ordered Al$_{0.5}$Ga$_{0.5}$Se$_{0.5}$S$_{0.5}$ (#6) | SCAN+rVV10 (remark: doubtful: the cell isn't fully relaxed) | harmonic mean of the directional hole effective masses: 0.471 mₑ
LaSb2O4Cl (P4/mmm) | LDA (VWN) | harmonic mean of the directional hole effective masses: 0.818 mₑ
CaMnBr$_{6}$ (#5) | rVV10 (remark: doubtful) | harmonic mean of the directional hole effective masses: 0.910 mₑ
Rb$_{4}$I$_{3}$BrF$_{4}$ (#38) | AM05 | harmonic mean of the directional hole effective masses: 1.397 mₑ